DFT results

* Nb6PdGa (Pm-3), (100) surface: r2SCAN (remark: on the Nb side of (100), with the saddle 1.89 eV below the gas) Ea(N2(g) dissociative adsorption, r2SCAN) 0.00 eV
* Nb5Ru (Cmmm), (010) surface: r2SCAN (remark: on the Nb side of (010), with the saddle 1.62 eV below the gas) Ea(N2(g) dissociative adsorption, r2SCAN) 0.00 eV
* Hf2TaSi2 (P4/mbm), (211) surface plane: r2SCAN (remark: on (211), with the saddle 1.40 eV below the gas) Ea(N2(g) dissociative adsorption, r2SCAN) 0.00 eV
* Hf3O (R-3c), (11-23) surface plane: r2SCAN (remark: on (11−23), with the saddle 3.61 eV below the gas) Ea(N2(g) dissociative adsorption, r2SCAN) 0.00 eV
* Hf4MnZn3 (P4/mmm), (001) surface: r2SCAN (remark: on the Hf side of (001), with the saddle 2.95 eV below the gas) Ea(N2(g) dissociative adsorption, r2SCAN) 0.00 eV
* ThMn3Al2 (P6/mmm), (10-10) surface plane: r2SCAN (remark: on the ThMn side of (10−10), nearest to Mn) Ea(N2(g) dissociative adsorption, r2SCAN) 0.13 eV
* Zr3InN (Pm-3m), (100) surface plane: r2SCAN (remark: on the Zr2N side of (100), with the saddle 2.96 eV below the gas) Ea(N2(g) dissociative adsorption, r2SCAN) 0.00 eV
* MnCoAl2 (P4/mmm), (110) surface plane: r2SCAN (remark: on (110), next to Al and Mn) Ea(N2(g) dissociative adsorption, r2SCAN) 0.90 eV, r2SCAN N2* dissociation barrier 1.13 eV, transition-state (TS) energy for N2 splitting at the r2SCAN level 0.896 eV